MS0 run on Mg₃Zn₂O₅ in C2/m, #12 finished: volume = 9.5 Å³/atom